Within MEAM (force field), tetragonal Fe<sub>7</sub>Co (I4/mmm) is found to have an arithmetic mean of the Voigt and Reuss shear moduli of 82.13 GPa, a Young's modulus E in the Hill approximation of 214.7 GPa, a C<sub>11</sub> of 332.1 GPa, a C<sub>12</sub> of 69.31 GPa, a C<sub>13</sub> of 152.6 GPa and a C<sub>33</sub> of 252.2 GPa.